1. CdKAs$_3$O$_6$ in P3c1: DFT-r2SCAN density 4.11 g/cm³, energy above competing phases 91 meV/atom, cohesive energy 3.86 eV/atom
2. CsPd2As2 in P4/mmm: DFT-r2SCAN density 6.35 g/cm³, energy above competing phases 125 meV/atom, cohesive energy 3.37 eV/atom, states at Fermi level 0.82 per eV per atom
3. ZrRb$_2$O$_3$ in Cmcm: r²SCAN+rVV10 density 4.47 g/cm³, energy above competing phases -45 meV/atom, cohesive energy 5.41 eV/atom
4. NbO2Cl in Pnma: PBE+D3 density 3.60 g/cm³
5. NbNaO$_3$ in R3m: DFT-r2SCAN density 4.37 g/cm³, energy above competing phases 23 meV/atom, cohesive energy 5.92 eV/atom; vs measured: NbNaO3 (orthorhombic, Pbcm): density 4.55 g/cm³
6. LaBe2Si2 in I4/mmm: r²SCAN+rVV10 density 4.42 g/cm³, cohesive energy 4.71 eV/atom, states at Fermi level 0.398 per eV per atom
7. NiHgIn4 in Cmmm: DFT-r2SCAN density 8.61 g/cm³, energy above competing phases 37 meV/atom, cohesive energy 2.52 eV/atom, states at Fermi level 0.22 per eV per atom
8. SnAs2S in Pm: r²SCAN+rVV10 density 4.67 g/cm³, cohesive energy 3.37 eV/atom